BiSiTe3 (P-31m), H at an interstitial site / hybrid DFT (HSE06) / (+/-) CTL above the VBM: 0.42 eV / (+/-) CTL below the CBM: 0.75 eV
beta-Ga2O3 (C2/m), Al on Ga's site next to N on O's site / hybrid DFT (HSE06) (remark: Al_Ga–N_O(+5) may not be converged; Al_Ga–N_O(+4) has rearranged away from the named sites; the host may rearrange around Al_Ga–N_O(+4); the host may rearrange around Al_Ga–N_O(+5)) / (5+/4+) CTL above the VBM: 0.61 eV / (5+/4+) CTL below the CBM: 3.57 eV
Na2O2Pd (Immm), vanadium substituting for Pd / hybrid DFT (HSE06) / (+/0) CTL above the VBM: 1.85 eV / (+/0) CTL below the CBM: 1.26 eV
monoclinic hafnium dioxide (P21/c), Ca-W pair (Ca_Hf–W_Hf) / DFT (r2SCAN) (remark: the host may rearrange around Ca_Hf–W_Hf(+2)) / (2+/0) CTL above the VBM: -0.08 eV
In2Se3TeZn (P1), In-on-Zn antisite / r²SCAN+rVV10 with HSE06 band edges / (+/0) CTL above the VBM: 1.64 eV / (+/0) CTL below the CBM: 0.02 eV
TeSe (P1), Te vacancy, site 1a at 0 0 0 / DD-RSH-CAM (remark: further charges may be stable) / (2+/0) CTL above the VBM: 0.18 eV / (2+/0) CTL below the CBM: 0.71 eV
X2-yttrium monosilicate (C2/c), native O interstitial / hybrid DFT (HSE06) / (2+/0) CTL above the VBM: 1.08 eV / (2+/0) CTL below the CBM: 5.42 eV / (0/2-) CTL above the VBM: 3.06 eV / (0/2-) CTL below the CBM: 3.44 eV
wurtzite magnesium selenide (P63mc), native Se interstitial / r²SCAN+rVV10 with HSE06 band edges / (2+/+) CTL above the VBM: 0.43 eV / (2+/+) CTL below the CBM: 3.25 eV / (+/0) CTL above the VBM: 0.66 eV / (+/0) CTL below the CBM: 3.02 eV / (0/2-) CTL above the VBM: 2.71 eV / (0/2-) CTL below the CBM: 0.98 eV
B2BaSe6 (Cmce), Ba vacancy defect / r²SCAN with HSE06 band edges (remark: further charges may be stable) / (0/2-) CTL above the VBM: 0.61 eV / (0/2-) CTL below the CBM: 2.11 eV
Ba2LaBiO6 (C2/m), N on O's site, site 8j at 0.04 0.26 0.31 / hybrid DFT (HSE06) / (3+/2+) CTL above the VBM: 0.34 eV / (3+/2+) CTL below the CBM: 3.16 eV / (0/-) CTL above the VBM: 2.02 eV / (0/-) CTL below the CBM: 1.48 eV
CaY2ZrO6 (R3), O vacancy, site 9b at 0.06 0.67 0.27 / DD-RSH-CAM (remark: further charges may be stable) / (-/2-) CTL above the VBM: 7.11 eV / (-/2-) CTL below the CBM: 0.47 eV
magnesium thioaluminate (MgAl2S4) (R-3m), S-on-Al antisite / hybrid DFT (HSE06) / (+/0) CTL above the VBM: 0.12 eV / (+/0) CTL below the CBM: 2.86 eV / (0/-) CTL above the VBM: 0.87 eV / (0/-) CTL below the CBM: 2.11 eV / (-/2-) CTL above the VBM: 2.10 eV / (-/2-) CTL below the CBM: 0.89 eV
AsBa2BrSe3 (Pnma), Se-on-Br antisite / hybrid DFT (HSE06) (remark: further charges may be stable) / (0/-) CTL above the VBM: 0.30 eV / (0/-) CTL below the CBM: 2.29 eV
AgCuGeHgS4 (I-4), Li substituting for Hg / r²SCAN with HSE06 band edges / (0/-) CTL above the VBM: 0.04 eV / (0/-) CTL below the CBM: 0.99 eV
CdS2Zn (Pmc21), In substituting for Cd / DD-RSH-CAM (remark: further charges may be stable) / (+/0) CTL above the VBM: 3.22 eV / (+/0) CTL below the CBM: 0.03 eV
As7In8P (F-43m), Sn substituting for In, Wyck. 16e, frac. coords [0.13, 0.13, 0.13] / r²SCAN+rVV10 with HSE06 band edges (remark: further charges may be stable) / (+/0) CTL above the VBM: 0.53 eV / (+/0) CTL below the CBM: 0.00 eV
C-type yttrium(III) oxide, Ge substituting for Y / PBE0 (remark: some electrons of Ge_Y(-2) may be the host's own) / (-/2-) CTL above the VBM: 5.54 eV
Cu2ZnSiSe2S2 (C2), Se vacancy / hybrid DFT (HSE06) / (2+/0) CTL above the VBM: 0.31 eV / (2+/0) CTL below the CBM: 1.75 eV / (0/-) CTL above the VBM: 1.17 eV / (0/-) CTL below the CBM: 0.89 eV / (-/2-) CTL above the VBM: 1.72 eV / (-/2-) CTL below the CBM: 0.34 eV
strontium tin oxide (SrSnO3) (Imma), O vacancy defect, Wyckoff position 8g (0.25, 0.04, 0.25) / hybrid DFT (HSE06) (remark: further charges may be stable; The perfect crystal gains by a distortion that a defect or a carrier set off in another calculation, so it is probably unstable at 0 K, and these numbers are for the undistorted form) / (2+/0) CTL above the VBM: 2.76 eV / (2+/0) CTL below the CBM: 0.71 eV
Ca3O4Sr (Pm-3m), O vacancy defect, 3d site at (0.5, 0, 0) / DD-RSH-CAM (remark: further charges may be stable) / (2+/+) CTL above the VBM: 3.15 eV / (2+/+) CTL below the CBM: 3.61 eV / (+/0) CTL above the VBM: 4.87 eV / (+/0) CTL below the CBM: 1.90 eV
4H-carborundum, Cl-vacancy pair (Cl_C–Vac_C) / hybrid DFT (HSE06) / (3+/2+) CTL above the VBM: 1.00 eV / (3+/2+) CTL below the CBM: 2.14 eV
FS2SbSr (P-1), Li substituting for Sr, on the 2i (0.23, 0.48, 0.11) site / r²SCAN+rVV10 with HSE06 band edges (remark: further charges may be stable) / (0/-) CTL above the VBM: 0.70 eV / (0/-) CTL below the CBM: 1.36 eV
HgGa4Sb4Te (R3m), Mg on Ga's site, site 3a at 0 0 0.2 / r²SCAN+rVV10 with HSE06 band edges / (0/-) CTL above the VBM: 0.02 eV / (0/-) CTL below the CBM: 0.55 eV
palladium(II) selenite (PdSeO3) (P21/m), native Pd interstitial / hybrid DFT (HSE06) / (+/0) CTL above the VBM: 1.25 eV / (+/0) CTL below the CBM: 1.59 eV
Ba5FO12V3 apatite, H at an interstitial site / hybrid DFT (HSE06) / (+/-) CTL above the VBM: 3.89 eV / (+/-) CTL below the CBM: 1.80 eV
HgMgS4Zn2 (I-42m), S vacancy defect / r²SCAN with HSE06 band edges / (2+/0) CTL above the VBM: 1.07 eV / (2+/0) CTL below the CBM: 1.60 eV
barium orthoarsenate (Ba3(AsO4)2) (R-3m), Cl substituting for O, multiplicity 6, Wyckoff letter c, fractional position 0, 0, 0.33 / hybrid DFT (HSE06) / (+/-) CTL above the VBM: 3.63 eV / (+/-) CTL below the CBM: 2.65 eV
CuKS3Zr (Cmcm), Mg substituting for Cu / DD-RSH-CAM / (+/0) CTL above the VBM: 1.89 eV / (+/0) CTL below the CBM: 0.01 eV
barium zinc diphosphate (BaZnP2O7) (P-1), F substituting for O, on the 2i (0.3, 0.65, 0.43) site / r²SCAN with HSE06 band edges / (+/-) CTL above the VBM: 4.43 eV / (+/-) CTL below the CBM: 2.07 eV
calcium difluoride (CaF2) (Fm-3m), vacancy-H pair (Vac_F–H_i) / hybrid DFT (HSE06) (remark: the atom fills the vacancy; at or just beyond a band edge in HSE06) / (0/2-) CTL above the VBM: 9.46 eV / (0/2-) CTL below the CBM: -0.01 eV
GeInTe3 (P-31m), Br substituting for Te / hybrid DFT (HSE06) (remark: further charges may be stable) / (+/-) CTL above the VBM: 0.98 eV / (+/-) CTL below the CBM: 0.07 eV
Y2Te3 (R-3m), Zr on Y's site / hybrid DFT (HSE06) (remark: further charges may be stable) / (+/0) CTL above the VBM: 1.19 eV / (+/0) CTL below the CBM: 0.32 eV